At the r²SCAN with spin–orbit coupling level, negative charge carriers (e⁻) in CaSbAsO<sub>6</sub> (P-31c) shows a maximum S²σ/τ at 300 K of 2.8 ×10¹⁰ W/(m K² s), a maximum S²σ/τ at 600 K of 7.7 ×10¹⁰ W/(m K² s) and a maximum S²σ/τ at 900 K of 14 ×10¹⁰ W/(m K² s).
According to r²SCAN with spin–orbit coupling, holes in the valence band of BaSi<sub>6</sub>N<sub>8</sub> (Imm2) has a maximum S²σ/τ at 300 K of 20 ×10¹⁰ W/(m K² s), a maximum S²σ/τ at 600 K of 35 ×10¹⁰ W/(m K² s) and a maximum S²σ/τ at 900 K of 39 ×10¹⁰ W/(m K² s).